First-principles data

Formula	System	Functional	Remark	0 K thermochemical threshold energy [eV]
electron-attachment-induced cleavage of vapor-phase CH2(SiCl3)2 into neutral SiCl3CHSiCl3 and the atomic hydrogen anion	parent molecule: bis(trichlorosilyl)methane	B2GP-PLYP-D3(BJ)//ωB97X-D3(BJ)	not checked against measurements	3.68
gas-phase dissociative ionization e⁻ + AlMe2(SiCl3) → AlMe2 + SiCl3⁺ + 2 e⁻	-	ωB97M-V//ωB97X-D3(BJ)	not checked against measurements	11.03
the gas-phase ion-pair formation e⁻ + MoO(NH2) → MoO⁺ + NH2⁻ + e⁻	-	r2SCAN-D4//ωB97X-D3(BJ)	not checked against measurements; a ground state's spin is unsure	11.03
gas-phase dissociative electron attachment e⁻ + WCp(NO) → WCp⁻ + NO	-	ωB97M-V//ωB97X-D3(BJ)	not checked against measurements; a ground state's spin is unsure; spin-contaminated	2.85
the gas-phase dissociative electron attachment e⁻ + AlCl2(SMe) → AlCl2⁻ + SMe	-	r2SCAN-D4//ωB97X-D3(BJ)	not checked against measurements	1.53
gas-phase dissociative electron attachment e⁻ + GaMe(iPr) → GaMe + iPr⁻	-	ωB97M-V//ωB97X-D3(BJ)	not checked against measurements	1.26
the gas-phase dissociative electron attachment e⁻ + GeMe3(NSi2H6) → GeMe3⁻ + NSi2H6	-	B2GP-PLYP-D3(BJ)//ωB97X-D3(BJ)	not checked against measurements	3.14
gas-phase dissociative electron attachment e⁻ + GeCl3(NHtBu) → GeCl2(NHtBu)⁻ + Cl	-	B2GP-PLYP-D3(BJ)//ωB97X-D3(BJ)	not checked against measurements	0.79
gas-phase dissociative ionization e⁻ + InMe2(SH) → InMe2⁺ + SH + 2 e⁻	-	ωB97M-V//ωB97X-D3(BJ)	not checked against measurements	9.24
formation of the CoCl⁺/Cl⁻ ion pair in electron collisions with free CoCl2 molecules	-	B2GP-PLYP-D3(BJ)//ωB97X-D3(BJ)	not checked against measurements	9.34
gas-phase dissociative electron attachment e⁻ + VO(OiPr) → V(OiPr) + O⁻	-	B2GP-PLYP-D3(BJ)//ωB97X-D3(BJ)	not checked against measurements	5.31
gas-phase DI process e⁻ + Rh(O2CH) → Rh + O2CH⁺ + 2e⁻ accompanied by isomerization of the fragment ion	-	ωB97M-V//ωB97X-D3(BJ)	not checked against measurements; a ground state's spin is unsure; an atom's spin-orbit lowering may be too small	11.40
HfBr2 + Br⁺ + 2e⁻ channel in the electron ionization of gas-phase HfBr3	-	PBE0-D3(BJ)//ωB97X-D3(BJ)	not checked against measurements	16.31
the gas-phase dissociative ionization e⁻ + SiCl2(NCO) → SiCl(NCO)⁺ + Cl + 2 e⁻	-	ωB97M-V//ωB97X-D3(BJ)	not checked against measurements	12.11
gas-phase dissociative ionization e⁻ + TiCl4(NCMe) → TiCl4 + MeCN⁺ + 2 e⁻	NCMe: acetonitrile	PBE0-D3(BJ)//ωB97X-D3(BJ)	not checked against measurements	12.18
gas-phase dissociative ionization e⁻ + Si(NMe2)3(OH) → Si(NMe2)3⁺ + OH + 2 e⁻	-	PBE0-D3(BJ)//ωB97X-D3(BJ)	not checked against measurements	10.46